Computed values

We ran r2SCAN on TiMnRhSn (F-43m) and found that its crystallographic density D_x is 9.160 g/cm^3, its avg. NN distance r_NN is 2.673 Å, its cell length a is 6.173 Å and its mean distance between the rhodium site and the 8 closest atoms is 2.673 Å.